Simulation summary

## first intermediate in the aqueous cleavage of the Si-P bond of Si(OH)3-PH2 (a cluster model of phosphorus-doped silicon) by HF2⁻, 3 further explicit waters, etchant at 1 mol/L, associative path; at this point: adduct
B3LYP-D4/C-PCM results
Si-P distance (bond to the leaving group): 2.288 Å
Si-F distance (new bond): 1.764 Å
angle between the new bond and the bond to the leaving group: 88 degrees

## second transition state in the aqueous oxidation of the Si-P bond of Si(OH)3-PH2 (a cluster model of phosphorus-doped silicon) by HO2⁻, 3 further explicit waters, etchant at 1 mol/L, multistep oxidation; at this point: Si-P breaks
B3LYP-D4/C-PCM results
Si-P distance (bond to the leaving group): 3.000 Å
magnitude of the imaginary frequency: 142 cm-1

## third transition state in the aqueous cleavage of the Si-P bond of Si(OH)3-PH2 (a cluster model of phosphorus-doped silicon) by OH⁻, 3 further explicit waters, etchant at 1 mol/L, associative path; at this point: H transfer
B3LYP-D4/C-PCM results
Si-P distance (bond to the leaving group): 3.972 Å
magnitude of the imaginary frequency: 1123 cm-1